DFT results

(112̄0) Ti₂Zr₂C₃N surface (No. 166), 7.9 Å thick layer
functional: vdW-DF3-opt1
work function: 3.76 eV

(110) GaCoRhNb surface (No. 216), 8.6 Å thick layer
functional: DFT-PBEsol
net moment: 0.03 μB per atom

GaAu₄La₂Ge₃ (No. 21), Sn_Ge defect (4-fold site), site fraction 1/9
functional: DFT-r2SCAN
density of states within about 0.4 eV of the Fermi level: 0.341 states/eV per atom

InAgAu (No. 156), Pb_In defect (site 4 of 4), site fraction 1/16
functional: DFT-r2SCAN
lattice constant a: 3.216 Å
lattice constant c: 26.61 Å
mean distance from the doped site to its 12 nearest neighbours: 3.125 Å
change in volume per atom: 1.105 %

full-Heusler AlCo₂Mn, Ga_Mn defect, site fraction 1/8
functional: BEEF-vdW
remark: doubtful: it includes the strain energy of another functional's geometry
substitution energy: 0.00 eV

Ga₃N₂As (No. 186), neutral V_Ga defect (next to 3 N), calculated in a cell of 48 atoms
functional: DFT-PBEsol
computed gap between filled and empty levels: 0.000 eV

NbTe₂, Fe_Nb defect in a sheet, site fraction 1/12
functional: HISS
largest spin moment on one atom: 3.024 μB

CrClBr₂ (No. 12)
functional: DFT (LDA)
hole mass (harmonic mean over directions): 3.174 m_e
largest spin moment on one atom: 3.016 μB

ZnRbP (No. 194)
functional: PBEsol+U
hole mass (harmonic mean over directions): 0.193 m_e

(110) Zn₅Ni₄Ir surface (No. 123), 4.1 Å thick layer
functional: PET-OMat-S (machine-learned potential)
surface energy: 1.41 J/m²

(110) Pd₂Si surface (No. 225), 12.0 Å thick layer
functional: DFT-PBEsol
work function: 4.88 eV
measured: Pd2Si (P-62m): work function 5.1 eV (approximate mid-value of reported values)

(001) Zn₂AgPd₈ surface (No. 71), 11.9 Å thick layer
functional: HSEsol
work function: 5.04 eV

Sr2HfTe4 (Pbam)
functional: DFT-r2SCAN
energy of formation: -1.51 eV per atom

(112̄0) ordered Cd₀.₆Hg₀.₄Se₀.₂Te₀.₈ surface (No. 160), 9.1 Å thick layer
functional: N12-SX
computed band gap: 1.71 eV

RhRuZr₄ (No. 123)
functional: DFT-HSE06
density of states within about 0.2 eV of the Fermi level: 0.597 states/eV per atom

BaCuBi (I41md)
functional: DFT-HSE06
remark: doubtful
computed smallest direct gap: 0.327 eV